DFT results

formula  space group  system  theory  result
α-MoB  -  -  LDA  electronic DOS in a window of about ±0.2 eV centered on the Fermi energy 0.327 states/eV per atom
hexagonal Br1 Cd1 H1 O1  P6₃mc  +4.5% equibiaxial strain in (0001)  vdW-DF2  average volume per atom 18.8 Å³/atom